Calculated properties

With r2SCAN meta-GGA, we obtain for a Ga atom (bonded to 4 O; to 5 O without the defect; 2.51 Å from the defect) at interstitial H (charge -1; as a hydroxyl; nearest metals Zn at 2.4 Å, Ga at 2.5 Å, Ga at 2.5 Å, In at 2.7 Å and Zn at 3.2 Å) in amorphous InGaZnO4 (remark: such values missed their lab check; a learned potential made the glass; metals trap two of the electrons, and in HSE06 such forms are almost never as stable as charge +1; includes a lasting rearrangement of the glass) a nuclear quadrupole coupling constant C_Q of ⁷¹Ga of 7.8 MHz and an electric field gradient asymmetry parameter of 0.34.
With LAK on r²SCAN geometries, we obtain for a Ga atom (bonded to 5 O at 1.90 to 2.11 Å) in Ga2O3 with an amorphous structure (pristine, quenched model 4) (remark: such values missed their lab check; a learned potential made the glass; the sign means little, as η is near 1) a nuclear quadrupole coupling constant C_Q of ⁷¹Ga of -19.5 MHz.